Crystal, System, Method, Remark, Result
Rh(111) with adsorbed Rh(C2H5)(CO)2, -, RPBE//rev-vdW-DF2, the same calculation in rev-vdW-DF2 missed its lab check, "formation energy ΔE_f with respect to solid rhodium and gaseous CH4, H2O and H2 4.94 eV"
gas-phase reaction cyclo[CH2CH2CH2CH2CH2CH2CHCH] → cyclo[CH2CH2CH2CH2CH2CHCHCH] + H, -, r2SCAN-D4//PBE0-D3(BJ), not checked against measurements, reaction enthalpy Δ_rH at T = 298 K 319.9 kJ/mol
an extra Ru atom in amorphous WN, "relaxed from the largest voids, mean over sites", r2SCAN, this method missed its lab check; a learned potential made the glass; single hops understate the barrier to diffusion, "lowest single-hop migration barrier 1.58 eV; solution energy at the saddle point of the lowest-barrier hop, relative to bulk Ru 2.38 eV"
non-crystalline In–Ga–Zn oxide with [In]:[Ga]:[Zn] = 3:1:1, "O atom (bonded to 3 In at 2.06 to 2.15 Å) (the higher in coupling of 2 such), defect-free, quenched sample 1", r2SCAN, such values missed their lab check; a learned potential made the glass, C_Q (e²qQ/h) of ¹⁷O 4.18 MHz; quadrupolar asymmetry parameter η_Q 0.40
gas-phase reaction Al(dmap)(CH3)2 → Al(CH3N(CH2)CH2CH(CH3)O)(CH3) + CH4, dmap: 1-dimethylamino-2-propoxide, CCSD(T)//PBE0-D3(BJ), not checked against measurements, reaction enthalpy Δ_rH at T = 298 K 102.6 kJ/mol
elementary step CH3CH2OH* + * → CH3CH2O* + H* on Ru(0001), -, harmonic transition-state theory on optB88-vdW//rev-vdW-DF2, the same calculation in rev-vdW-DF2 missed its lab check on barriers, "decadic logarithm of the forward rate coefficient in s⁻¹ at 200 °C 6.9; decadic logarithm of the forward rate coefficient in s⁻¹ at 300 °C 7.9; decadic logarithm of the forward rate coefficient in s⁻¹ at 400 °C 8.6; log₁₀(k_−1/s⁻¹), reverse step, per site with θ = 1 for each reacting adsorbate, T = 300 °C 1.4; log10 of the reactive sticking coefficient at 300 °C -1.1"
sinoite (disilicon dinitride oxide), "vacancy–aluminum complex (V_N–Al_Si), charge -1, spin 1/2, about C1 symmetry, nucleus: Si with 1 O at 1.63 Å and 3 N at 1.70 to 1.73 Å, 2.95 Å from the atom with the most spin", PBEsol on HSE06 geometries, -, N↑ − N↓ in the atom's Voronoi cell 0.012 electrons
non-crystalline In–Ga–Zn oxide with [In]:[Ga]:[Zn] = 1:4:1, "O atom (bonded to 4 Ga; 3.02 Å from the defect) at interstitial H (charge +1; as a hydroxyl; nearest metals Ga at 2.4 Å, Ga at 2.5 Å, Ga at 2.6 Å, Ga at 2.6 Å and In at 2.7 Å)", HSE06 on r2SCAN geometries, such values missed their lab check; a learned potential made the glass, C_Q (e²qQ/h) of ¹⁷O -2.51 MHz